DFT results

When ordered GaSb0.5As0.5 (Cm) (Cm order with 54% unlike pairs) is calculated with r2SCAN, the mass density is 5.420 g/cm^3, the nearest-neighbor distance averaged over all atoms is 2.514 Å, the cell parameter a is 13.73 Å, the b lattice parameter is 8.321 Å, the lattice parameter c is 9.953 Å and the lattice angle β of the conventional cell is 133.6 degrees.

Experiment gives NV3 (hexagonal) a density of 5.98 g/cm³. We ran PBEsol on NV3 (P-6m2) and found that its mass density is 6.242 g/cm^3, its nearest-neighbor distance averaged over all atoms is 2.180 Å, its cell parameter a is 2.671 Å, its lattice parameter c is 7.183 Å and its avg. 1NN shell distance (V site) is 2.483 Å.

When Ba3W2N6 (I4/mmm) is calculated with r2SCAN, the mass density is 7.813 g/cm^3, the nearest-neighbor distance averaged over all atoms is 2.179 Å, the cell parameter a is 4.029 Å, the lattice parameter c is 22.62 Å and the avg. 1NN shell distance (Ba site) is 2.845 Å.

When Cu2NCl (P-6m2) is calculated with PBEsol, the mass density is 4.747 g/cm^3, the nearest-neighbor distance averaged over all atoms is 2.006 Å, the cell parameter a is 3.405 Å, the lattice parameter c is 18.45 Å and the avg. 1NN shell distance (Cl site) is 2.113 Å.

We ran r2SCAN on ordered HfSi0.5Ge0.5 (Pmmm) and found that its mass density is 10.48 g/cm^3, its nearest-neighbor distance averaged over all atoms is 2.705 Å, its cell parameter a is 3.754 Å, its b lattice parameter is 3.894 Å, its lattice parameter c is 4.958 Å and its mean distance d_avg of the 12 nearest atoms from the Hf site is 2.989 Å.

We ran r2SCAN on HfNb3O8 (R-3m) and found that its mass density is 7.816 g/cm^3, its nearest-neighbor distance averaged over all atoms is 2.131 Å, its cell parameter a is 3.585 Å, its lattice parameter c is 33.51 Å and its mean distance d_avg of the 8 nearest atoms from the Nb site is 2.155 Å.

We ran r2SCAN on CuFeTi2 (P4/mmm) and found that its mass density is 6.636 g/cm^3, its nearest-neighbor distance averaged over all atoms is 2.575 Å, its cell parameter a is 2.948 Å, its lattice parameter c is 6.194 Å and its mean distance d_avg of the 14 nearest atoms from the Ti site is 2.769 Å.

We ran r²SCAN+rVV10 on CuPdS6Sn2 (Cm) and found that its mass density is 4.327 g/cm^3, its nearest-neighbor distance averaged over all atoms is 2.363 Å, its cell parameter a is 14.53 Å, its b lattice parameter is 3.583 Å, its lattice parameter c is 9.151 Å and its lattice angle β of the conventional cell is 104.9 degrees.